First-principles data

1. protonolysis channel of the gas-phase NbF5 + HN(CH3)2 reaction leading to Nb(N(CH3)2)F4 + HF: CCSD(T)//ωB97X-D3(BJ) (remark: the same calculation in ωB97M-V missed its lab check on activation energies; the saddle lies below the separated products; its basis overbinds saddles with such heavy atoms, so the barrier is probably too low) ΔH‡(298 K) relative to separated reactants on the singlet surface 23.5 kJ/mol
2. reaction SnCl2(g) + Si2H6(g) → Sn(SiH3)Cl(g) + SiH3Cl(g): PW6B95-D3(BJ)//ωB97X-D3(BJ) (remark: not checked against measurements) ΔH‡(298 K) relative to separated reactants on the singlet surface 101.3 kJ/mol